At the r²SCAN+rVV10 level, MgLiFrPo₂ (I4̄m2, no. 119) shows an energy of formation of -1.0 eV per atom.

According to r²SCAN+rVV10, Au₂Ba₄AsP (P2/m, no. 10) has a nearest neighbours (Ba–P) of 3.19 Å, a nearest neighbours (Ba–As) of 3.23 Å and a nearest neighbours (Ba–Au) of 3.40 Å.

According to r2SCAN, Ga₄Fe₃V₉ (Pm, no. 6) has a net moment of 0.1 μB per atom.

According to r2SCAN, HoFe2Ge2 (I4/mmm) has a plasma frequency of 3.96 eV, a rms Fermi velocity of 5.73 ×10⁵ m/s, a resistivity times mean free path of 19.9 ×10⁻¹⁶ Ω m², a lowest plasma frequency of 3.74 eV, a highest plasma frequency of 4.37 eV and a resistivity times mean free path along best axis of 18.9 ×10⁻¹⁶ Ω m².